First-principles data

Compound  Symmetry  Method  √⟨v_F²⟩ [10⁵ m/s]  a-axis plasma frequency [eV]  Intraband plasma frequency for b-axis polarisation [eV]  c-axis plasma energy ħω_p [eV]
Sr$_3$Au$_2$  R-3, no. 148  r²SCAN  3.50  2.03  2.03  2.71
YCu$_4$Zn$_2$  I4/mmm, no. 139  r²SCAN  5.98  5.59  5.59  5.40